- CO$_2$ on a GaN(0001) slab with NH$_2$ on three out of four top Ga atoms and NH$_3$ on the others, associative (non-dissociative) adsorption at 0.95 nm⁻²: ωB97M-V//r²SCAN+rVV10 (remark: not checked against measurements; the slab has an unscreened polarization field; at best metastable, as a reacted form is lower in r2SCAN+rVV10) electronic adsorption energy ΔE$_{ads}$, exothermic negative -0.23 eV
- Ta$_2$N (P-31m), phosphorus trapped by the tantalum vacancy, P environment: 5 Ta + 1 N, off-lattice host N: RPBE on rescaled r²SCAN geometries (remark: not checked against measurements; the lowest interstitial has a host atom off its site, which may take a high barrier to reach; in the undisturbed crystal it would dissolve less, bind to vacancies more strongly and perhaps move faster) E$_b$ of interstitial P to the vacancy (no ZPE, E$_b$ > 0 for attraction) 2.27 eV, E$_b$(P–vacancy) for interstitial P (positive = bound, incl. r²SCAN ZPE) 2.29 eV
- reaction Al(iPr-amd)(C2H5)2* → Al(iPr-amd)(C2H5)* + C2H5* on Al/Cu-terminated η2-CuAl(001) (axes b < c < a), iPr-amd: N,N'-diisopropylacetamidinate: harmonic transition-state theory on rev-vdW-DF2 (remark: this method missed its lab check on barriers; the barrier may be too low, as DFT didn't follow the whole path) decadic logarithm of the forward rate coefficient in s⁻¹ at 200 °C 11.9, decadic logarithm of the forward rate coefficient in s⁻¹ at 300 °C 12.3, decadic logarithm of the forward rate coefficient in s⁻¹ at 400 °C 12.5, log10 of the reverse rate coefficient in s⁻¹ per surface site at 300 °C, for unit coverages of the reacting species 1.1, log10 of the reactive uptake coefficient per gas-surface collision at T = 300 °C -0.2
- hydroxylated α-cristobalite SiO$_2$(101) (single silanols, 4.9 OH/nm²), band of the O-H stretch of hydrogen-bonded OH bonded to Si (the higher in wavenumber of 2 such; one mode per cell) at the reacting site after the step Hf-O-H* + InMe3 → Hf-O-InMe2* + CH4 (earlier: HfCl4 binds at O-H and loses Cl as HCl, then H2O replaces the grafted group's Cl with OH, releasing HCl (three times)), supercell cross-section 1.6 nm²: DFT (PBEsol) (remark: the product may have lower forms) average length of the bonds undergoing the stretching vibration 1.004 angstrom
- cubic In$_2$O$_3$, Re$_\text{In}$, on In bonded to 6 O at 2.19 Å on average, magnetization 1 μB per cell at charge +3 and 2 μB per cell at charge +2: DD-r²SCAN (remark: such values missed their lab check) vertical PL energy, conduction band electron captured by the defect at q = +3 0.56 eV, vertical defect-to-conduction-band transition energy, initial charge +2 2.69 eV
- Al$_7$BN$_8$ (Cm), Ag$_\text{i}$, atomically ordered alloy, growth limit most favourable to defect formation, silver chemical potential of 0 eV measured from the element: r²SCAN with HSE06 band edges (remark: a lower state may be missing; not checked against measurements) E$_{form}$ at the VBM (q = +2) 1.80 eV, E$_{form}$ at the VBM (q = +1) 2.21 eV, E$_{form}$ at the VBM (q = 0) 5.83 eV, E$_{form}$ at the VBM (q = -1) 10.03 eV, formation energy for E$_F$ in the middle of the band gap 4.75 eV
- wet-etch step in which aqueous HF$_2$⁻ cleaves SiH$_3$-Cl at the Si-Cl bond, 3 additional explicit H₂O, etchant at 1 mol L⁻¹, associative reaction path: LC-ωPBE-D3(BJ)/SMD//B3LYP-D4 (remark: this method missed its lab check; no saddle was found, so a constrained structure stands in for it) ΔG(isolated reactants → transition state 2) for cleavage of the Si–Cl bond at 25 °C -10.9 kJ/mol
- AlN, Li$_\text{Al}$-Zn$_\text{Al}$ complex, charge 0, spin 3/2, about Cs symmetry, nucleus: N with 3 Al at 1.89 to 1.92 Å and 1 Li at 2.13 Å, with the most spin, mean of 2 alike: r²SCAN on HSE06 geometries e²Qq/h (¹⁴N) 5.08 MHz, net spin within the atom's Voronoi cell 0.685 electrons